DFT results

Ti3AlCo4 (space group Im-3m) by EAM (force field) -> ω$_{max}$(Γ) of the simulation cell 316.3 cm-1, excess enthalpy over a mechanical mixture of Pm$\bar{3}$m TiCo and Pm$\bar{3}$m AlCo 7.769 meV/atom
trigonal SnCdPbS$_{3}$ (space group P3m1) by WC (remark: doubtful: it includes the strain energy of another functional's geometry) -> heat of formation -0.5 eV per atom
monoclinic Zn$_{2}$Pb$_{2}$Se$_{3}$Te (space group Cm) by DFT (r2SCAN) (remark: doubtful) -> conduction-band effective mass 0.25 mₑ
LiMgLaPd2 (space group F222) by r²SCAN+SOC -> DOS within ~0.4 eV of E$_{F}$ 0.435 states/eV per atom, excess enthalpy over a mechanical mixture of I4/mmm Mg$_{2}$LaPd$_{2}$ and I4/mmm Li$_{2}$LaPd$_{2}$ -15.68 meV/atom